formula  space group  functional  r2SCAN electron mean free path at 300 K [nm]
YPt3B  P4mm  phonons alone in r²SCAN, at 300 K  26.2
Pt3In2Sb  Cmcm  phonons alone in r²SCAN, at 300 K  11.9
ScZr2B4C  R-3m  phonons alone in r²SCAN, at 300 K  14.6
FeBe4Al  F-43m  phonons alone in r²SCAN, at 300 K  4.8
ScCuAl4  I4/mmm  phonons alone in r²SCAN, at 300 K  17.6
RhGa5  I4/mcm  phonons alone in r²SCAN, at 300 K  3.1
Li2Zr2N3  R-3m  phonons alone in r²SCAN, at 300 K  1.3
TiNbAlB6  P-6m2  phonons alone in r²SCAN, at 300 K  13.2
Ta2V3Al  P63/mmc  phonons alone in r²SCAN, at 300 K  1.1
Y3InS2  P63/mmc  phonons alone in r²SCAN, at 300 K  2.7
V2CH  P3m1  phonons alone in r²SCAN, at 300 K  8.6
Mg2HfB6  P6/mmm  phonons alone in r²SCAN, at 300 K  21.4
Sc3ZrC3O  Pm-3m  phonons alone in r²SCAN, at 300 K  8.5
DyMg2Rh3  P4/mmm  phonons alone in r²SCAN, at 300 K  22.1
PtBe4Al  R-3m  phonons alone in r²SCAN, at 300 K  15.8
AlB2-type BaGa2  -  phonons alone in r²SCAN, at 300 K  3.8
ScTi4N5  I4/mmm  phonons alone in r²SCAN, at 300 K  3.6
Hf3Ti2SnB8  P3m1  phonons alone in r²SCAN, at 300 K  26.4
Sc3Mg7N2  P-3m1  phonons alone in r²SCAN, at 300 K  12.4
Zr5BC4  I4/m  phonons alone in r²SCAN, at 300 K  16.6
KCaAg8Au2  Pmmm  phonons alone in r²SCAN, at 300 K  15.8
SrPt3Si  P4mm  phonons alone in r²SCAN, at 300 K  30.4
Ir9Si5  P-3m1  phonons alone in r²SCAN, at 300 K  6.8
Sc3ZrN4  Pm-3m  phonons alone in r²SCAN, at 300 K  16.4
Ta2Se  C2/m  phonons alone in r²SCAN, at 300 K  2.9
Tb2ScNi6Al9  P6/mmm  phonons alone in r²SCAN, at 300 K  8.8
Mg2HfIr2Au  P4/mmm  phonons alone in r²SCAN, at 300 K  19.2
Tb3Au5Zn6  Immm  phonons alone in r²SCAN, at 300 K  5.1
CaCoGa2Al4  P4/mmm  phonons alone in r²SCAN, at 300 K  10.5
SiBC2  P-4m2  phonons alone in r²SCAN, at 300 K  8.6
Sc3TaN4  Pm-3m  phonons alone in r²SCAN, at 300 K  6.9
Dy5Ga2Sn9  Immm  phonons alone in r²SCAN, at 300 K  6.0